Formula; Space group; Case; experimental value; Theory; Remark; Result
PdInRbO3; Imm2; lattice fixed to that of RbDyPdO3; -; PBEsol; doubtful; calculated band gap 0.00 eV
In3GaAl2Sb6; P-4m2; -1% biaxial strain in the (001) plane; -; MACE-MPA-0 (machine-learned potential); -; "energy relative to the unstrained cell 1.132 meV/atom; mean in-plane stress, positive in tension -0.556 GPa"
Ga2PAs; P3m1; -3% (10-10) biaxial strain; -; PBE; without LO-TO splitting; highest zone-center phonon frequency 369 cm-1
HgCdSSe; Pmm2; +3.6% (001) biaxial strain; -; MS2; -; "energy relative to the unstrained cell 7.953 meV/atom; mean in-plane stress, positive in tension 1.298 GPa"
Al3PAsSb; P3m1; -; -; LDA; -; calculated band gap 0.41 eV
Mn2K2O3; P21/c; -; -; PBE+U; -; volume 16.8 Å³/atom
corundum-type diindium trioxide; R-3c; +1.2% (0001) biaxial strain; unstrained In2O3 (corundum (α), R-3c): optical gap = 3.7 eV; PBEsol; -; calculated band gap 0.75 eV
Mo3O; P-31c; at 1.5 gigapascals; -; PBEsol; -; volume 13.0 Å³/atom
WMoP2I2; Pmc21; -; -; rev-vdW-DF2; -; volume 22.1 Å³/atom
Ti5TaC4; P3m1; -; -; r²SCAN+rVV10; -; net magnetic moment 0.10 μB/atom
SnSiGe2; Pm; ordered Pm structure with 44% unlike-atom pairs; -; PET-MAD-S 1.6 (machine-learned potential); -; energy relative to the Pm order with 56% unlike pairs 14.78 meV/atom
GaAuSe2; I-42m; -; -; PBE; -; "density 5.230 g/cm³; mean distance to the nearest neighbour 2.561 Å; lattice constant a 7.258 Å; lattice constant c 10.24 Å; mean distance from the Au site to its first shell of neighbours 3.254 Å"
ScNbO4; P-4m2; at 20 GPa; -; PBEsol; -; "lattice constant a 3.399 Å; lattice constant c 4.937 Å; density 5.878 g/cm³; mean distance to the nearest neighbour 1.983 Å; shortest distance from O to its first shell of neighbours 1.954 Å; longest distance from O to its first shell of neighbours 2.011 Å"
SnSi2; I4/mmm; -; -; PBEsol; -; density of states within about 0.2 eV of the Fermi level 0.479 states/eV per atom
BiSbSe3; -; sheet, +1.2% biaxial strain in its plane; -; PBEsol; -; ionization energy 5.70 eV
Mn2STe; R-3m; under uniaxial strain of +2.4% in the [0001] direction; -; PBEsol; doubtful; density of states within about 0.2 eV of the Fermi level 0.288 states/eV per atom